Simulation summary

formula; space group; case; functional; result
lanthanum iron silicide (LaFe2Si); R3m, No. 160; -; DFT (r2SCAN); "density of states within about 0.2 eV of the Fermi level 0.689 states/eV per atom; mean Fermi velocity 2.482 10⁵ m/s; spin polarisation near the Fermi level 20.81 %; largest spin moment on one atom 2.138 μB"
lanthanum rhodium palladium germanide (La2RhPdGe4); Amm2, No. 38; (110) slab, slab thickness = 6.2 Å; optB88-vdW; density of states within about 0.2 eV of the Fermi level 0.523 states/eV per atom
La3AuZn2 intermetallic; -; (110) film, around 8 angstroms thick, outermost gold swapped out for copper; hybrid DFT (HSE06); density of states within about 0.2 eV of the Fermi level 0.825 states/eV per atom
HfAg intermetallic; -; (001) film, around 13 angstroms thick, outermost hafnium swapped out for titanium; DFT-PBEsol; "density of states within about 0.2 eV of the Fermi level 0.720 states/eV per atom; spin polarisation near the Fermi level 39.24 %; largest spin moment on one atom 1.046 μB"